Computed values

tetragonal Pb2 Ru2 Th1 (I4/mmm, No. 139) / PET-OMat-S (machine-learned potential) (remark: doubtful: the cell is unstable against strain in DFT) / elastic tensor component C11: 90.38 GPa / elastic tensor component C12: 137.1 GPa / elastic tensor component C13: 101.3 GPa / elastic tensor component C33: 164.2 GPa / elastic tensor component C44: 14.12 GPa
β-titanium / LDA (remark: doubtful: the cell is unstable against strain in DFT) / elastic tensor component C11: 114.7 GPa / elastic tensor component C12: 130.3 GPa / elastic tensor component C44: 38.41 GPa